Computed values

compound & symmetry & theory & result \\
\hline
SrCa10Mg2 & Fmmm & r2SCAN meta-GGA & calculated band gap 0.00 eV \\
CrNi$_6$Pd & P4/mmm, #123 & r2SCAN meta-GGA & formation energy 0.05 eV per atom \\